Simulation summary

With r2SCAN+rVV10, we obtain for the etch step (*NH)(*O)Si(OH)2 + H2O(g) → (*NH)Si(OH)3 + *OH (H2O breaking the Si-O back bond, with a neighbouring group of the surface as the proton's relay; once the site has reacted with 1 H2O) on a-Si2N2O slab carrying 1.7 NH2, 3.4 OH and 3.4 NH per nm² of surface (at the Si that starts bonded to O at 1.62, O at 1.63, O at 1.66 and N at 1.71 Å, whose 1.66 Å bond breaks, 1.18 nm² cell) (remark: not checked against measurements; its edge-sharing tetrahedra may be unusually reactive; one patch of a glass that a learned potential made; one site of one small amorphous model; the surface is metastable, as it has a lower form) a reaction energy from separated reactants to product of 0.31 eV.
Calculations on the reaction Si3H8* → SiH3SiH2* + SiH3* on Si-terminated IrSi(011) (axes b < a < c) precovered with 8.9 Cl per nm² (1.57 nm² cell) with optB88-vdW//rev-vdW-DF2 (remark: the same calculation in rev-vdW-DF2 missed its lab check on clean surfaces' barriers; only an estimate, as no saddle converged) yield a barrier height from the adsorbed reactant to the transition state of 2.75 eV, an activation energy of the reverse reaction from the separately adsorbed products of 4.34 eV and an E_TS − E(gas-phase reactant) of 2.18 eV.
Calculations on the band of the bend of GeH bonded to three Si (2 modes per cell) at the reacting site after the step O-H* + HfCl4 → O-HfCl3* + HCl on Si0.5Ge0.5(100), with OH on each dimer's Si and H on its Ge, on alternate sides of the row (1.2 nm² cell) with r2SCAN+rVV10 (remark: not checked against measurements; one random arrangement of the alloy; the product may have lower forms) yield an absolute IR intensity A per cell (E-field perpendicular to the surface) of 0.9 km/mol.
With a collision-limit estimate on ωB97M(2)//PBE0-D3(BJ), we obtain for the gas-phase reaction RuH2(PF3)4 → RuH(PF3)4 + H (remark: not checked against measurements) a log10 k_∞ (s⁻¹), upper bound, 200 °C of -19.1, a log10 k_∞ (s⁻¹), upper bound, 300 °C of -12.8 and a log10 k_∞ (s⁻¹), upper bound, 400 °C of -8.3.
Calculations on the reaction Rh(CH2CHCHCH2)(Cp)* → Rh(CH2CHCCH2)(Cp)* + H* on Rh(111) precovered with 12.7 H per nm² (1.57 nm² cell) with RPBE//rev-vdW-DF2 (remark: the barrier may be too high, as the path starts above the reactants' lowest state; it binds differently on the clean surface) yield an E_TS(covered) − E_TS(clean), both relative to the gas phase of 1.82 eV.
With B2GP-PLYP-D3(BJ)//ωB97X-D3(BJ), we obtain for gaseous Se(NH2)(NEt2) (name: amido(diethylamido)selenium) (remark: not checked against measurements; the ion is at best metastable) an IP_ad of 7.18 eV, an adiabatic EA of -0.06 eV and an anion vertical electron detachment energy (VEDE) of 1.42 eV.
With ωB97M-V/SMD//B3LYP-D4 with no outer waters, we obtain for the aqueous equilibrium [Zn(H2O)6]²⁺ + C6H6NO6³⁻ ⇌ [Zn(C6H6NO6)(H2O)2]⁻ + 4 H2O (ligand, in any protonation state: nitrilotriacetate) (remark: this method missed its lab check; the method's mean absolute error on like measurements is 9.3 log units) a log stability constant (log₁₀ K) at 25 °C of 29.4 and a standard free energy of reaction (ΔG°_r, 25 °C) of -167.9 kJ/mol.
Calculations on rhenium at a substitutional site adjacent to a tantalum vacancy in bcc Ta (in the lowest form on its migration path) with r2SCAN (remark: the same calculation in PBEsol missed its lab check) yield a relaxation volume ΔV_rel of -12.2 Å3.
Calculations on a surface O atom (bonded to 2 Ti, and to Ti of the adsorbate; 1.1 Å below the adsorbate-free surface's top heavy atom) beside the adsorbed product of the step O-TiBr3* + H2O → O-TiBr2(OH)* + HBr (earlier: TiBr4 binds at O-H and loses Br as HBr) on anatase TiO2(001) hydroxylated to 4.7 terminal OH groups/nm² (coverage 0.78 per nm²) with r2SCAN ΔSCF on r2SCAN+rVV10 geometries (remark: its lab check passed, but had no case like this; the real surface's full reconstruction is left out; the product may have lower forms) yield an O 1s binding energy (referenced to the vacuum level of the adsorbate-free surface, calibrated to one measured line) of 535.82 eV, an O 1s chemical shift referenced to the substrate's own O 1s line of 0.16 eV, an O 1s BE shift from the substrate line (initial-state part only) of 0.02 eV and a final-state (screening) contribution to the O 1s binding energy shift from the substrate line of 0.14 eV.
With RPBE//r2SCAN+rVV10, we obtain for the removal of one surface atom as GaCl3(g) on GaN(10-10) terminated by one OH per top Ga and one H per top N, loaded with 4.1 HCl/nm² (0.99 nm² cell) (remark: not checked against measurements; a rebuilt layer, which a real surface needn't reach; an upper bound) an energy cost of removal at the easiest site found, with any ligands abstracted from the surface of 0.84 eV.
With r2SCAN, we obtain for InAlP2 (P-4m2) with C on 6.25% of the P sites (1.4×10²¹ cm⁻³) (ordered alloy, periodic array of neutral dopants, at the undoped r2SCAN lattice, no spin-orbit coupling) (remark: not checked against measurements) an E(lowest split CBM level, doped) − E_CBM(undoped) of 0.013 eV, a lowest-sublevel spectral weight of the split conduction band minimum (CBM) of 74 %, a shift of the second-lowest split CBM level upon doping of 0.222 eV, an unfolding weight of the second CBM sublevel in order of increasing energy of 15 %, an energy shift upon doping of the third-lowest level of the split conduction band minimum of 0.488 eV and a spectral weight of level 3 (third-lowest in energy) of the split conduction band edge of 9 %.
Calculations on a Ga atom (bonded to 3 O at 1.81 to 1.84 Å and 1 N at 1.91 Å; bonded to the added N; 4.9 Å into the amorphous InGaZn4O7 from the interface) at N on O's site with added H (charge 0; 6.8 Å into the amorphous InGaZn4O7 from the interface) in a stack of amorphous HfO2 on amorphous InGaZn4O7 with r2SCAN ΔSCF on HSE06 geometries (remark: atoms' shifts narrowly missed their lab check; one small model of the interface) yield a Ga 2p chemical shift from the average binding energy in the bulk-like region of the amorphous InGaZn4O7 in the absence of the defect of -0.53 eV.
Calculations on one impact of a neutral 50 eV Ar atom on amorphous SiO2 with 2.1 OSiMe3 and 2.1 OH per nm² (incident along the normal, aimed at a point 0.1 Å from the highest Si atom, on a line that passes 1.55 Å from H 1.8 Å above the top and 1.67 Å from H 1.9 Å above the top, slab at 0 K) with r2SCAN molecular dynamics (remark: the total energy wasn't well conserved; one trajectory, not a mean; a learned potential made the glass) yield a kinetic energy of the remaining atoms at the end of the simulation (349 fs) of 13.79 eV, a change in potential energy ΔU at the end of the trajectory, t = 349 fs of 18.95 eV and a time-integrated power lost through damping to the surrounding solid at the end of the 349 fs trajectory of 17.08 eV.
With ωB97X-D3(BJ), we obtain for the transition state of the gas-phase protolysis NiCp(NO) + N2H4 → Ni(NH2NH)(NO) + CpH (singlet path) (remark: spin-contaminated) a r(H–C) for the bond being formed of 1.23 Å and a Mayer's bond order for the nascent hydrogen-carbon bond of 0.66.
With binary-encounter-Bethe (BEB) theory on G0W0 levels//ωB97X-D3(BJ), we obtain for gaseous ZnEt(nBu) (name: butyl(ethyl)zinc) (remark: not checked against measurements) a 70 eV total electron ionisation (EI) cross-section of 21.1 Å², a 100 eV total electron ionisation (EI) cross-section of 20.7 Å², a 200 eV total electron ionisation (EI) cross-section of 16.8 Å², a 500 eV total electron ionisation (EI) cross-section of 10.2 Å² and a 1000 eV total electron ionisation (EI) cross-section of 6.31 Å².
Calculations on an interstitial molybdenum atom in α-Al2O3 (net spin 2 μB at charge +2 and 1 μB at charge +1) with DD-r2SCAN (remark: such barriers missed their lab check, and real ones can be far lower) yield a nonradiative electron capture barrier in the Marcus approximation, charge state +2 before capture of 1.50 eV.